First-principles data

CH₃C(CH₂)(CH₃)N* dissociation to CH₃C(CH₃)N* + CH₂* on Al₃Ta(110)-Al was studied in rev-vdW-DF2 (remark: this method missed its lab check), where its activation energy (Ea) relative to the adsorbed reactant state equals 0.94 eV. an O vacancy in amorphous Ga-Zn oxide (Ga:Zn = 2:1) (168-atom sample no. 4) was studied in HISS + transition-state theory with r2SCAN prefactors (remark: a learned potential made the glass; not checked against measurements), where its diffusion activation energy of the defect (charge state +2, 100–400 °C) equals 1.49 eV and its log10 of the diffusion pre-exponential factor D0 in cm²/s, charge state +2, 100 to 400 °C equals -1.6. Within r2SCAN on r2SCAN+rVV10 geometries, N in place of O at the 180° domain wall on (010) in polar orthorhombic (Pca21) Hf0.5Zr0.5O2 (with the tetragonal pattern kept and the polar layers in register, cations ordered in planes that alternate along c, at +1% biaxial strain across the polar axis, charge -1, defect at (0.25, 0.75, 0.25) of the non-polar parent's cell, 3-fold O site, one defect per 53 Å² of wall) (remark: not checked against measurements; the wall slides freely from some places; the wall is held partway through a step, so it depends on the defects' spacing; uncorrected for its images' field, which can attract the wall) is found to have a binding energy between defect and domain wall, Eb > 0 for attraction of 0.148 eV. Within DD-PBE0, N on O's site in amorphous In-Zn oxide (In:Zn = 2:1) (at an O site originally bonded to Zn at 1.98 Å, In at 2.12 Å, In at 2.12 Å, In at 2.59 Å, Fermi level at the conduction band minimum, against ½N2 and ½O2) (remark: a learned potential made the glass; not checked against measurements, and a related check on crystals missed; a single hole may be bound too weakly; one site in one model) is found to have an energy of formation for charge state 0 of 4.87 eV. An O atom (bonded to 2 Ga and 1 Zn at 1.83 to 1.98 Å) (the lower in coupling of 2 such) in amorphous Ga-Zn oxide (Ga:Zn = 1:1) (defect-free, quenched sample 1) was studied in r2SCAN with semicore states (remark: such values missed their lab check; a learned potential made the glass), where its electric quadrupole coupling constant C_Q of the O-17 nucleus equals 4.58 MHz. Within DFT (r2SCAN), Nb,N-codoped polar orthorhombic ZrO₂ (Pca2₁) with Nb on 3.12% of cation sites and N on 1.56% of anion sites (fully relaxed, single Zr₃₁NbO₆₃N SQS) (remark: not checked against measurements) is found to have a cell parameter a of 5.286 Å, a b-axis lattice parameter of 5.066 Å and a cell parameter c of 5.096 Å. An O atom (neighbours Zn at 1.92 Å (which has 4 O), Zn at 1.97 Å (4 O), Zn at 1.98 Å (4 O), Zn at 1.99 Å (4 O)) in amorphous oxide with a metal composition of In:Ga:Zn = 1:1:4 (defect-free, melt-quenched sample 2, broadened by 1 eV, energy scale aligned to the experimental peak of ZnO) was studied in r2SCAN with half a core hole (remark: such values missed their lab check; a learned potential made the glass), where its onset energy of the oxygen K-edge NEXAFS spectrum at the 0.25 Mb level equals 532.21 eV, its spectral centroid Ec of the oxygen K-edge absorption in the range 528 to 548 eV equals 538.98 eV, its position of the 1st of 3 absorption peaks at the O K edge equals 536.6 eV, its O K-edge XAS peak position (peak 2 of 3) equals 538.7 eV and its O K-edge absorption peak energy (3rd of 3 peaks) equals 542.3 eV. The reaction Ru(PhEt)(Et-chd) → Ru(PhEt)* + Et-chd* (Ru(PhEt)(Et-chd) = (1-ethyl-1,4-cyclohexadiene)(ethylbenzene)ruthenium) at a full inhibitor layer of butylphosphonic acid (bound by BuPO3H2 → PC4H10O3* + ½ H2; 5.6 per nm²) on clean TiN(100) (cell footprint 1.78 nm²) was studied in rev-vdW-DF2//r2SCAN+rVV10 (remark: not checked against measurements; a structure isn't fully relaxed; a surface atom is drawn up, over an unknown barrier; from a constrained structure, not a true saddle; its electronic state is in doubt), where its energy of the transition state with respect to the separated reactants equals 10.78 eV, its activation barrier from the adsorbed state equals 11.24 eV and its ETS(inhibited) − ETS(uninhibited), each at its best site equals 10.39 eV. F_O in amorphous In-Ga-Zn-O (In:Ga:Zn = 5:1:6) (at an O site originally bonded to Zn at 1.97 Å, In at 2.05 Å, In at 2.12 Å, Zn at 2.33 Å, Fermi level at the conduction band minimum, against ½F2 and ½O2) was studied in hybrid DFT (HSE06) (remark: a learned potential made the glass; not checked against measurements; one site in one model), where its energy of formation for charge state +1 equals -1.32 eV. Within rev-vdW-DF2, the reaction CH3CHCH2* → CH3CHCH* + H* on Si-terminated C54-TiSi2(111) (remark: not checked against measurements) is found to have an energy of reaction with all species adsorbed separately of 0.00 eV. Within DFT (r2SCAN), a substitutional Os impurity at the Ga site in GaInO₄Zn (P2/m) (no cation disorder, net spin moment per supercell 2 μB in charge state +1 and 3 μB in charge state 0) (remark: one charge would lose its carrier to a band; this method missed its lab check) is found to have an ε(0/+) − Ev of 1.94 eV and a donor ionization energy (0/+) of -0.14 eV. zinc blende AlN with Y on 25% of the cation sites (stress-free, one quasi-random Al36Y12N48 cell) was studied in DFT-PBEsol (remark: not checked against measurements), where its cell parameter a equals 4.584 Å. Within hybrid DFT (HSE06), a substitutional In impurity at the Mo site in 2H-MoTe₂ (P6₃/mmc) (remark: not checked against measurements) is found to have an acceptor ionization energy (-/0) of 0.49 eV and an Ec − ε(-/0) of 0.72 eV. Within DFT-PBEsol, a 3-atom molybdenum cluster on oxygen-covered W(110) (1/2 monolayer, three-fold hollows, 2×1) (lowest-energy motif found, surface reactions not excluded) (remark: the same calculation in r2SCAN+rVV10 missed its lab check; it reacts with the surface, and a lower structure may well be missing) is found to have an average adatom–adatom binding energy per atom of the cluster, isolated-adatom reference (positive = attractive) of 1.53 eV, an E/atom above the bulk metal of 0.86 eV and a mean adsorption energy per atom relative to free atoms (positive = exothermic) of 6.25 eV. the reaction Ru(PhEt)(chd)(g) + 8 O2(g) → Ru(s) + C6H6(g) + 8 CO2(g) + 6 H2(g) (PhEt: ethylbenzene, chd: 1,3-cyclohexadiene) was studied in RPBE//rev-vdW-DF2 (remark: this method missed its lab check, putting depositions too far uphill), where its electronic reaction energy ΔEr equals -31.49 eV, its ΔrG at 200 °C, pi = 1 bar for every gas equals -35.83 eV, its ΔrG at 300 °C, pi = 1 bar for every gas equals -36.54 eV and its ΔrG at 400 °C, pi = 1 bar for every gas equals -37.27 eV. a stack of nitrided SiO2 on Si(001) (interface-1) was studied in HISS (remark: one small model of the interface; the same calculation in HSE06 missed its lab check), where its valence band offset, E_VBM(Si) − E_VBM(a-SiO₂) equals 4.31 eV and its conduction band offset, EC(a-SiO₂) − EC(Si) equals 2.83 eV. An S atom (bonded to H and C, and to Hf of the surface; accepting an H bond from N) of intact adsorbed EtSH on aminated m-HfO₂(001) surface with bridging NH₂ and bridging OH coverages of 3.8 and 3.8 nm⁻², respectively (surface concentration Γ = 0.95 nm⁻²) was studied in r2SCAN ΔSCF on r2SCAN+rVV10 geometries (remark: not checked against measurements; the surface is metastable, as it has a lower form), where its binding-energy shift ΔEb of the S 2p3/2 photoelectron peak from that of S bound to H and C in gas-phase EtSH equals -0.59 eV, its initial-state part of the S 2p3/2 shift (relative to S bonded to H and C in gaseous EtSH) equals 0.89 eV and its final-state (screening) part of the S 2p3/2 shift (relative to S bonded to H and C in gaseous EtSH) equals -1.48 eV. An In atom (neighbours O at 2.06, 2.18, 2.21, 2.34 and 2.52 Å; H at 1.76 Å; nearest metal Ga at 3.25 Å; 1.76 Å from the defect) at interstitial H (charge -1; as H on metal; nearest metals In at 1.8 Å, In at 2.2 Å, Ga at 2.3 Å, In at 2.6 Å and Ga at 3.5 Å) in amorphous oxide of In and Ga in the atomic ratio 2:1 was studied in DFT (r2SCAN) (remark: not checked against measurements; a learned potential made the glass; usually not the lowest form at this charge; without the cell's charged background, about 0.2 eV higher per unit of positive charge; with the core hole its sign may differ), where its initial-state In 1s core-level shift (CLS) from the mean In binding energy in the defect-free film equals 0.16 eV and its In 1s BE shift (initial state only, same atom, defective minus pristine) equals -0.10 eV. Ti–ligand bond scission in Ti(N(CH₃)₂)* forming Ti* and N(CH₃)₂* on Al₃Ti(110) with Al termination was studied in r2SCAN+rVV10//rev-vdW-DF2 (remark: the same calculation in rev-vdW-DF2 missed its lab check; the program warned about an electronic state), where its activation energy (Ea) relative to the adsorbed reactant state equals 0.95 eV. The etch step (*N)2(*NH)Si(NH2) + H2O(g) → (*N)2Si(NH2)(OH)···*NH2 (H2O adding across the Si-N back bond (to *NH)) on NH₂/NH-terminated β-Si₃N₄(0001) (6.0 and 6.0 nm⁻², respectively) (simulation cell with a 1.50 nm² cross-section parallel to the surface) was studied in r2SCAN+rVV10, where its Bader charge of the reacting Si at the TS equals 3.21 e, its Bader charge of the reacting N at the TS equals -1.92 e, its Bader charge of the reacting O at the TS equals -1.36 e and its Bader charge of the reacting H at the TS equals 0.56 e. Within non-spin-polarized r2SCAN+rVV10//rev-vdW-DF2 in VASP, the reaction CCHCHCHCC* → CCHCHCHC* + C* on Al3Sc(111) (remark: the same calculation in rev-vdW-DF2 missed its lab check; these minima needn't be the lowest) is found to have a forward barrier height from the neighboring reactant-side minimum to the saddle point of 0.680 eV and a reverse barrier from the local minimum just after the transition state of 0.369 eV. Within DFT (r2SCAN), In₂O₃:Sn (Ia-3, [Sn] = 9.5×10²⁰ cm⁻³, 3.12% of In sites) (periodically repeated neutral dopants, site with 6 O neighbors and point symmetry -3, r2SCAN lattice constants of the pristine host, no SOC) (remark: the same calculation in HSE06 missed its lab check; another form is close in energy, and other methods may prefer it) is found to have a calculated band gap change of the undoped host at the same electron concentration in a jellium background of -0.020 eV, an optical bandgap increase of the undoped host with as many excess electrons in a homogeneous neutralizing background of 1.206 eV, an electron optical mass in the jellium-doped pure host at equal carrier density of 0.388 mₑ and an unscreened plasma frequency of the undoped host with the same number of electrons in a jellium background of 1.84 eV. the Cl⁻ + Au(CO)⁺ ion-pair channel of gas-phase AuCl(CO) under electron impact was studied in ωB97M-V//ωB97X-D3(BJ) (remark: not checked against measurements), where its thermochemical threshold Eth(0 K) equals 8.41 eV. Within r2SCAN+rVV10, polar o-ZrO₂ with 6.25% of the cations replaced by Sr, placed by filling adjacent cation planes normal to its b axis in turn, and 3.12% of the O sites vacant for compensation (stress-free Zr₃₀Sr₂O₆₂ supercell, uniform polarization switching through the Pbcm phase, oxygen passing through the cation planes) (remark: not checked against measurements) is found to have a ferroelectric switching energy barrier of 164.0 meV per formula unit, an E_reversed − E_initial (dopants fixed in place) of -0.1 meV per formula unit and a Psp (half the switching charge along c) of 63.5 μC cm⁻².